DFT results

With r2SCAN meta-GGA, we obtain for TaBe in Cmcm a volume of 13 Å³/atom.